{"compound": "SnWMoS₆", "space_group": "Cm", "method": "SCAN+rVV10", "remark": "doubtful", "electron effective mass [mₑ]": 0.97}
{"compound": "Ag3SbS2Te2", "space_group": "C2", "method": "r2SCAN+D4", "remark": "doubtful: the gap is so narrow that the bands may be inverted", "electron effective mass [mₑ]": 0.08}